Relaxed structures from a DFT study of InAlP2 (P-4m2) with Te on 3.12% of the P sites (6.8×10²⁰ cm⁻³); ordered alloy, periodic array of neutral dopants, at the undoped r2SCAN lattice

They can include metastable forms, forms that only their symmetry keeps from distorting, and reference structures, such as a clean host or a free molecule. Many lattices were held, and may come from another functional.

A doped cell (16 Al, 16 In, 31 P and 1 Te atoms), relaxed in r2SCAN on the undoped crystal's lattice:
64
Lattice="0 0 -11.3876 8.0328 8.0328 5.6938 8.0328 -8.0328 -5.6938" pbc="T T T"
Te 8.034 -6.019 -15.571
P 6.008 -3.995 -12.905
P 10.059 -3.995 -12.905
In 8.034 -4.015 -11.376
P 8.034 -6.024 -9.834
P 4.004 -1.989 -9.837
P 8.034 -2.003 -9.837
P 12.064 -1.989 -9.837
P 4.077 2.01 -9.848
P 8.034 2.011 -9.846
P 11.991 2.011 -9.848
Al 6.016 -1.984 -8.564
Al 10.052 -1.984 -8.565
Al 2.016 -2.004 -8.535
Al 14.052 -2.003 -8.535
Al 6.056 2.011 -8.533
Al 10.012 2.011 -8.533
Al 2.237 2.011 -8.393
Al 13.831 2.01 -8.393
P 5.98 -4.003 -7.299
P 10.089 -4.003 -7.299
P 2.027 -0.017 -7.212
P 6.033 0.002 -7.247
P 10.035 0.002 -7.248
P 14.041 -0.017 -7.211
P 6.032 4.019 -7.247
P 10.036 4.018 -7.246
In 8.035 -3.758 -5.893
In 0.001 0.001 -5.683
In 4.046 -0.006 -5.676
In 8.034 0.023 -5.69
In 12.021 -0.006 -5.676
In 4.045 4.027 -5.675
In 8.034 3.997 -5.689
In 12.023 4.027 -5.675
P 4.031 -2.022 -4.143
P 8.034 -1.979 -4.122
P 12.037 -2.022 -4.143
P 4.027 2.01 -4.141
P 8.034 2.01 -4.125
P 12.041 2.01 -4.141
P 8.034 6.001 -4.122
Al 2.014 2.01 -2.872
Al 14.054 2.01 -2.872
Al 6.019 -2.008 -2.841
Al 10.049 -2.008 -2.841
Al 6.023 2.011 -2.84
Al 10.045 2.011 -2.84
P 2.055 -0.009 -1.604
P 6.029 0 -1.558
P 10.039 0 -1.558
P 14.013 -0.009 -1.604
P 6.028 4.022 -1.558
P 10.039 4.022 -1.558
In 4.027 0.001 -0.009
In 8.034 -0.002 -0.006
In 12.041 0.001 -0.009
In 4.026 4.021 -0.009
In 8.034 4.023 -0.007
In 12.042 4.021 -0.009
P 8.034 6.023 1.552
Al 6.016 6.005 2.824
Al 10.052 6.004 2.824
In 8.034 7.784 5.497
